According to PBEsol ΔSCF on r2SCAN geometries, a Hf atom (bonded to 6 O at 2.03 to 2.38 Å and 1 Cl at 2.64 Å; bonded to the added Cl; 3.5 Å into the amorphous HfO2 from the electrode's outer plane) at interstitial Cl (2.3 Å into the amorphous HfO2 from the electrode's outer plane) in a stack of amorphous HfO2 sandwiched between TiN(001) electrodes with 5.2 additional O atoms/nm² (remark: atoms' shifts narrowly missed their lab check; one small model of the interface; the stack has a lower, rebuilt form; includes a wider rearrangement of the stack; the oxide's binding energies are probably too high) has a difference of the Hf 4f binding energy from that of gaseous HfF4 (the solid's counted from the Fermi level, and the gas's from the vacuum level) of -8.58 eV.